DFT results

Crystal	Symmetry	Case	Functional	Remark	Result
orthorhombic Na₂PdSe₂(100)	Cmc2₁	7.4 Å thick	SCAN+rVV10	-	theoretical smallest direct gap 0.525 eV
trigonal LuPdAs	P31m	point defect Au_Pd, 1 out of 9	DFT-PBEsol	-	ΔE_sub 1.1 eV
monoclinic LaTaO4	P21/c	Ba substituting for La, 1 in 4	B3LYP	-	theoretical max. energy gap near E_F 2.716 eV; theoretical HOMO-LUMO energy gap ΔE_HL 2.395 eV; total spin magnetic moment of the cell 1 Bohr magnetons; largest local spin magnetic moment μ_spin 0.544 Bohr magnetons
orthorhombic Ga₅N₂P₃(100)	Imm2	7.1 Å thick	DFT-PBEsol	-	conduction band minimum below the vacuum level 4.0 eV
SrAuZn3	I4mm	(100) surface, 4.3 Å film	r2SCAN+SOC	doubtful	density of states within about 0.2 eV of the Fermi energy 0.389 states/eV per atom
tetragonal La₅NS₄	I4/mmm	-	r2SCAN+SOC	doubtful: it includes the strain energy of another functional's geometry	formation energy -2.2 eV atom⁻¹
monoclinic Te₃Se₄	C2/m	neutral point defect V_Te (site 2 of 2), 35-atom simulation cell	rev-vdW-DF2	-	theoretical HOMO-LUMO energy gap ΔE_HL 0.000 eV
SrCa4Mg	P4/mmm	(101) surface, 11.6 Å film	HSE12s	doubtful: it includes the strain energy of another functional's geometry	specific surface energy 0.5 J/m2
hexagonal ordered Hf₂Se₀.₅S₀.₅	P6̄m2	neutral point defect Oᵢ, 24-atom supercell, referenced to the pure elements	hybrid DFT (HSE06)	doubtful: it includes the strain energy of another functional's geometry	formation energy -4.9 eV
orthorhombic Pd₃Au₂Al	Cmmm	-	PET-OMAD-S (machine-learned potential)	-	formation energy -0.5 eV atom⁻¹
perovskite strontium stannate	Pnma	point defect Al_Sn, 1 out of 8	DFT (r2SCAN)	-	unit-cell parameter a 5.681 Å; unit-cell parameter b 8.036 Å; lattice parameter c 5.696 Å; mean dopant–neighbour distance over the 6 closest atoms 1.948 Å; per-atom volume change ΔV/V_0 -1.916 %
hexagonal VPdS₂(112̄0)	P6̄m2	9.2 Å thick	PBEsol+DMFT	-	long-time d-shell moment in the paramagnet (maximum over sites) 0.438 Bohr magnetons; largest unscreened (instantaneous) d-shell local moment 1.867 Bohr magnetons; m*/m_band 1.323
monoclinic CaMg₂Cu₂(010)	C2/m	8.1 Å thick	DFT (r2SCAN)	-	vacuum work function 3.5 eV
trigonal Li₆NCl₃	P3̄m1	point defect Se_Cl (site 1 of 2), 1 out of 12	hybrid DFT (HSE06)	-	theoretical HOMO-LUMO energy gap ΔE_HL 0.000 eV
orthorhombic V₁₁Cr(010)	Cmmm	12.5 Å thick	HSEsol	doubtful: it includes the strain energy of another functional's geometry	specific surface energy 2.9 J/m2
A15 Ta₃Sn	-	point defect Mo_Sn, 1 out of 8	DFT-PBEsol	-	density of states within about 0.4 eV of the Fermi energy 0.916 states/eV per atom